Computed values

| Formula | Theory | Remark | Electronic energy of reaction [eV] | Thermodynamic driving force as ΔG of reaction at 200 °C, each gas at 1 bar [eV] | Thermodynamic driving force as ΔG of reaction at 300 °C, each gas at 1 bar [eV] | Thermodynamic driving force as ΔG of reaction at 400 °C, each gas at 1 bar [eV] |
|---|---|---|---|---|---|---|
| reaction NiCp(NO)(g) + 23/2 O3(g) → Ni(s) + 5 CO2(g) + 1/2 N2(g) + 23/2 O2(g) + 5/2 H2O(g) | rev-vdW-DF2 | this method missed its lab check, putting depositions too far uphill | -41.42 | -46.00 | -47.00 | -47.98 |
| MoSi₂(s) formation via Mo(CO)₆(g) + 8 SiHCl₃(g) → MoSi₂(s) + 6 SiCl₄(g) + 6 CO(g) + 4 H₂(g) | RPBE//rev-vdW-DF2 | this method missed its lab check, putting depositions too far uphill | 3.77 | -0.50 | -1.29 | -2.08 |
| reaction 2 ZrCp2Cl2(g) + 6 H2(g) + 2 SiH4(g) → ZrSi2(s) + ZrCl4(g) + 10 C2H4(g) | rev-vdW-DF2 | this method missed its lab check, putting depositions too far uphill | 2.52 | 1.53 | 1.10 | 0.69 |
| the reaction 2 Pt(s) + SiH(CH3)3(g) → Pt2Si(s) + 1/2 C(s) + 5/2 CH4(g) | RPBE//rev-vdW-DF2 | not checked against measurements | -2.47 | -3.18 | -3.33 | -3.48 |